Calculated properties

* Pd<sub>2</sub>Ga<sub>2</sub>Al, thin (10-10)-oriented layer, film thickness ~11 Å, plane indexed on the ordered lattice, Sn replacing the outermost Ga atoms: HSEsol computed band gap 0.0 eV
* ordered Mg<sub>0.5</sub>Cd<sub>0.5</sub>Te<sub>0.25</sub>Se<sub>0.75</sub> [C2]: DFT-PBEsol computed band gap 1.4 eV
* Ca<sub>3</sub>NiMnO<sub>6</sub> [R-3c]: DFT-HSE06 (remark: not the ground state) computed band gap 4.1 eV
* La<sub>8</sub>Zn [I4/mmm], (110) face, 7.5 Å thick film: DFT-HSE06 computed band gap 0.0 eV
* dinickel silicide [P4/nmm]: DFT-HSE06 computed band gap 0.0 eV; vs measured: Ni2Si (Pnma): band gap 0 eV (metallic, no gap)
* InGaAl3Sb5 [R3m], (11-20) surface, 8.8 Å film: HISS computed band gap 1.5 eV
* tolovkite (IrSbS) [P2<sub>1</sub>3], (001) face, 12.1 Å thick film: TASK computed band gap 0.8 eV
* NaCuZrTe<sub>3</sub> [Pnma], (001) face, 5.4 Å thick film: HISS computed band gap 1.5 eV
* TiSi<sub>2</sub>C<sub>3</sub> [P3m1], (11-20) face, 6.3 Å thick film: DFT (LDA) computed band gap 0.6 eV
* Ca<sub>2</sub>CdAsBi [Cmc2<sub>1</sub>]: HISS+SOC computed band gap 0.8 eV
* Ag<sub>2</sub>SiTe<sub>3</sub> [Imm2], (010) face, 6.5 Å thick film: SCAN computed band gap 0.0 eV
* BaCoAuP [P4/nmm], (100) face, 7.6 Å thick film: PBEsol+DMFT computed band gap 0.0 eV